Computed values

Compound, Symmetry, Case, Method, Remark, Result, measured
cesium rubidium iodide Cs2RbI3, I4/mmm, "ε = +3% along [001], all other strain components zero", PBEsol, -, mean NN distance 3.775 Å; shortest Rb nearest-neighbour distance 3.775 Å; largest Rb–ligand distance in the first coordination shell 3.793 Å, -
copper manganese antimonide CuMnSb, I-4m2, biaxially strained by +2.25% in the (110) plane, PBE, -, total magnetic moment per atom 0.00 Bohr magnetons per atom, -
InVP2Br2, P-6m2, -3% uniaxial strain along [1-100], PBE+D3(BJ), -, density of states within about 0.2 eV of the Fermi energy 0.574 states/eV per atom; energy difference ΔE with respect to the unstrained lattice 3.454 meV per atom; tension-positive uniaxial stress -1.570 GPa, -
half-Heusler MnPdSb, F-43m, no spin, LDA, -, ΔE vs. FM start 1516 meV per Mn atom, -
TaO2, P63/mmc, -, SevenNet-l3i5 (machine-learned potential), doubtful: it includes the strain energy of another functional's geometry, formation enthalpy -2.26 eV atom⁻¹, -
InAlN2, P3m1, on the lattice of GaAlN2, PBEsol, doubtful: the gap is so narrow that the bands may be crossed or inverted, "calculated direct gap E_g,dir 0.056 eV", "Al0.5In0.5N (alloy, wurtzite, P63mc): optical gap 2.56 eV (film, sputtered on sapphire, degenerate n-type 10^20-10^21 cm-3, Burstein-Moss shifted)"
Fe3Co2Mn, P-3m1, +1.5% biaxial strain in the (0001) plane, revPBE, -, density of states within about 0.2 eV of the Fermi energy 0.856 states/eV per atom; degree of spin polarisation around E_F 35.02 %; largest on-site spin moment 2.609 μ_B, -
ordered Ba0.5Sr0.5FCl, Imma, uniaxially strained by -0.75% along [001], r²SCAN, -, "calculated direct gap E_g,dir 6.204 eV", -
tantalum molybdenum nitride TaMo2N3, P-6m2, "ε = +2% along [0001], all other strain components zero", PBEsol, -, density of states within about 0.4 eV of the Fermi energy 0.414 states/eV per atom; energy difference ΔE with respect to the unstrained lattice 10.09 meV per atom; tension-positive uniaxial stress 15.41 GPa, -
ordered W0.5Mo0.5S1.25Se0.75, -, "nanosheet, +2.4% in-plane uniaxial strain perpendicular to the shortest lattice vector", PBEsol, doubtful, ionization energy 5.38 eV, -
molybdenum arsenide MoAs, I4_1md, biaxially strained by +1% in the (001) plane, r²SCAN+rVV10, -, density of states within about 0.2 eV of the Fermi energy 0.628 states/eV per atom; mean Fermi velocity ⟨v_F⟩ 3.833 10⁵ m/s, -
gallium sulfide GaS, -, "nanosheet, +1% in-plane uniaxial strain perpendicular to the shortest lattice vector", RPBE, -, ionization energy 6.01 eV, -
LuCu4Al8 intermetallic, I4/mmm, biaxially strained by +0.5% in the (001) plane, PBE, -, density of states within about 0.4 eV of the Fermi energy 0.277 states/eV per atom; energy difference ΔE with respect to the unstrained lattice 0.432 meV per atom; avg. in-plane stress (+ = tension) 1.074 GPa, -
Mo9PtCoCu intermetallic, P4mm, -, MACE-MPA-0 (machine-learned potential), -, "elastic stiffness coefficient c44 79.56 GPa; Poisson's ratio (Voigt–Reuss–Hill average) 0.408; speed of sound (longitudinal, polycrystalline) 5.228 km s⁻¹; speed of sound (shear waves, polycrystal) 2.058 km s⁻¹; θ_D from elastic constants 282.1 K", -
SnGeSi2O8, Pmmm, -, HSE06, doubtful: it includes the strain energy of another functional's geometry, energy relative to the ordered Immm structure 16.57 meV per atom, -
ordered Ba0.5Ca0.5CdO2, P4/mmm, -, SevenNet-0 (machine-learned potential), -, volume per atom 16.5 Å3/atom, -